Calculated properties

At the LAK on r2SCAN geometries level, an O atom (bonded to 2 In and 1 Ga at 1.86 to 2.09 Å) in amorphous In-Ga-Zn oxide (In:Ga:Zn = 3:2:1) (defect-free, quenched sample 6) (remark: such values missed their lab check; a learned potential made the glass) shows a ¹⁷O NMR quadrupolar coupling parameter C_Q of 4.36 MHz.
At the LAK on r2SCAN geometries level, an O atom (bonded to 3 In and 1 Zn at 2.13 to 2.28 Å) in amorphous oxide of In and Zn in the atomic ratio 1:3 (defect-free, quenched sample 5) (remark: such values missed their lab check; a learned potential made the glass) shows a ¹⁷O NMR quadrupolar coupling parameter C_Q of -2.68 MHz.
At the r2SCAN level, an O atom (bonded to 1 In and 2 Ga; to 2 In and 1 Ga without the defect; 3.00 Å from the defect) at an O vacancy holding two H (charge 0; as two H on metals; the missing O was bonded to 1 In, 2 Ga and 1 Zn; nearest metals Ga at 2.0 Å, Ga at 2.2 Å, In at 2.3 Å, Zn at 2.8 Å and Ga at 3.4 Å) in non-crystalline In–Ga–Zn oxide with [In]:[Ga]:[Zn] = 2:3:1 (remark: such values missed their lab check; a learned potential made the glass) shows a ¹⁷O NMR quadrupolar coupling parameter C_Q of -3.60 MHz and an asymmetry parameter of the nuclear quadrupole interaction of 0.58.
According to LAK on r2SCAN geometries, an O atom (bonded to 1 In and 2 Ga at 1.84 to 2.15 Å) in amorphous In-Ga oxide (In:Ga = 1:1) (defect-free, quenched sample 7) (remark: such values missed their lab check; a learned potential made the glass) has a ¹⁷O NMR quadrupolar coupling parameter C_Q of 4.84 MHz.
According to LAK on r2SCAN geometries, an O atom (bonded to 3 Ga; 2.66 Å from the defect) at an O vacancy with one H 2.4 Å away (charge -1; as H on metal; the missing O was bonded to 3 Ga; the metals nearest to the vacant site are Ga at 1.5 Å, Ga at 1.7 Å, Ga at 2.1 Å, Ga at 3.1 Å and Zn at 3.4 Å) in amorphous Ga-Zn oxide (Ga:Zn = 5:1) (remark: such values missed their lab check; a learned potential made the glass; metals trap two of the electrons) has a ¹⁷O NMR quadrupolar coupling parameter C_Q of 5.19 MHz.
According to LAK on r2SCAN geometries, an O atom (bonded to 2 In and 1 Ga; 2.73 Å from the defect) at an O vacancy holding one H (charge -1; as H on metal; the missing O was bonded to 3 In and 1 Zn; nearest metals In at 1.9 Å, Zn at 2.2 Å, In at 2.3 Å, In at 2.5 Å and Ga at 3.2 Å) in non-crystalline In–Ga–Zn oxide with [In]:[Ga]:[Zn] = 4:1:1 (remark: such values missed their lab check; a learned potential made the glass; it may ionize in a larger cell; metals trap two of the electrons, and in HSE06 such forms are almost never as stable as charge +1) has a ¹⁷O NMR quadrupolar coupling parameter C_Q of 3.71 MHz.
At the HSE06 on r2SCAN geometries level, an O atom (bonded to 1 In and 2 Ga; 3.49 Å from the defect) at an O vacancy (charge 0; the missing O was bonded to 2 In and 2 Ga; nearest metals In at 1.8 Å, Ga at 2.1 Å, Ga at 2.1 Å, In at 2.6 Å and Ga at 3.3 Å) in amorphous oxide of In and Ga in the atomic ratio 1:2 (remark: such values missed their lab check; a learned potential made the glass) shows a ¹⁷O NMR quadrupolar coupling parameter C_Q of 4.79 MHz.
At the LAK on r2SCAN geometries level, an O atom (of a hydroxyl; neighbours In at 2.15 Å (which has 5 O), In at 2.30 Å (7 O), In at 2.56 Å (7 O); H at 0.967 Å; 0.97 Å from the defect) at interstitial H (charge -1; as a hydroxyl; nearest metals In at 2.6 Å, In at 2.6 Å, Ga at 2.8 Å, Ga at 2.9 Å and In at 2.9 Å) in amorphous oxide of In and Ga in the atomic ratio 2:1 (remark: such values missed their lab check; a learned potential made the glass; it may ionize in a larger cell; metals trap two of the electrons, and in HSE06 such forms are almost never as stable as charge +1; includes a lasting rearrangement of the glass) shows a ¹⁷O NMR quadrupolar coupling parameter C_Q of -6.80 MHz and an asymmetry parameter of the nuclear quadrupole interaction of 0.48.
At the r2SCAN with semicore states level, an O atom (bonded to 3 In and 1 Zn at 2.08 to 2.17 Å) in amorphous oxide of In and Zn in the atomic ratio 5:1 (defect-free, quenched sample 4) (remark: such values missed their lab check; a learned potential made the glass) shows a ¹⁷O NMR quadrupolar coupling parameter C_Q of 2.76 MHz.
At the LAK on r2SCAN geometries level, an O atom (bonded to 1 In, 1 Ga and 1 Zn; 2.82 Å from the defect) at an O vacancy holding one H (charge +1; as H on metal; the missing O was bonded to 3 Ga; nearest metals Ga at 1.8 Å, Ga at 2.0 Å, Ga at 2.5 Å, Ga at 3.4 Å and In at 3.6 Å) in non-crystalline In–Ga–Zn oxide with [In]:[Ga]:[Zn] = 1:4:1 (remark: such values missed their lab check; a learned potential made the glass) shows a ¹⁷O NMR quadrupolar coupling parameter C_Q of 5.20 MHz.
At the r2SCAN with semicore states level, an O atom (bonded to 1 In and 2 Ga at 1.84 to 2.06 Å) in non-crystalline In–Ga–Zn oxide with [In]:[Ga]:[Zn] = 1:2:1 (defect-free, quenched sample 8) (remark: such values missed their lab check; a learned potential made the glass) shows a ¹⁷O NMR quadrupolar coupling parameter C_Q of 5.06 MHz.
At the HSE06 on r2SCAN geometries level, an O atom (bonded to 2 Ga and 2 Zn; 2.73 Å from the defect) at an O vacancy (charge +2; the missing O was bonded to 1 Ga and 3 Zn; nearest metals Zn at 2.3 Å, Zn at 2.5 Å, Zn at 2.6 Å, Ga at 2.8 Å and Zn at 3.2 Å) in amorphous In-Ga-Zn oxide (In:Ga:Zn = 1:3:6) (remark: such values missed their lab check; a learned potential made the glass; includes a lasting rearrangement of the glass) shows a ¹⁷O NMR quadrupolar coupling parameter C_Q of 4.03 MHz.